Calculated properties

[G0W0@r2SCAN (with r2SCAN's spin-orbit coupling added)] Zr3WN6 in Cmc21, No. 36: computed lowest direct energy gap at the G0W0 level including spin–orbit interaction = 2.87 eV, computed offset of the smallest direct gap above the band gap in G0W0 with SOC = 0.32 eV
[G0W0@r2SCAN (with r2SCAN's spin-orbit coupling added)] MgNb2O6 in Pnma, No. 62: computed lowest direct energy gap at the G0W0 level including spin–orbit interaction = 4.85 eV, computed offset of the smallest direct gap above the band gap in G0W0 with SOC = 0.02 eV
[G0W0@r2SCAN (with r2SCAN's spin-orbit coupling added)] Zn3MoN4 in Pmn21, No. 31: computed lowest direct energy gap at the G0W0 level including spin–orbit interaction = 3.57 eV, computed offset of the smallest direct gap above the band gap in G0W0 with SOC = 0.24 eV
[G0W0@r2SCAN (with r2SCAN's spin-orbit coupling added)] In3AlP4 in P-43m: computed lowest direct energy gap at the G0W0 level including spin–orbit interaction = 2.15 eV, computed offset of the smallest direct gap above the band gap in G0W0 with SOC = 0.00 eV
[G0W0@r2SCAN (with r2SCAN's spin-orbit coupling added)] chalcopyrite CdSiP2: computed lowest direct energy gap at the G0W0 level including spin–orbit interaction = 2.10 eV, computed offset of the smallest direct gap above the band gap in G0W0 with SOC = 0.00 eV
[G0W0@r2SCAN (with r2SCAN's spin-orbit coupling added)] SnSi2O6 in C2/c, No. 15: computed lowest direct energy gap at the G0W0 level including spin–orbit interaction = 6.76 eV, computed offset of the smallest direct gap above the band gap in G0W0 with SOC = 0.07 eV
[G0W0@r2SCAN (with r2SCAN's spin-orbit coupling added)] MoSeS in P-3m1: computed lowest direct energy gap at the G0W0 level including spin–orbit interaction = 1.81 eV, computed offset of the smallest direct gap above the band gap in G0W0 with SOC = 0.60 eV
[G0W0@r2SCAN (with r2SCAN's spin-orbit coupling added)] Zn2Sn3O8 in P4332, No. 212: computed lowest direct energy gap at the G0W0 level including spin–orbit interaction = 4.09 eV, computed offset of the smallest direct gap above the band gap in G0W0 with SOC = 0.11 eV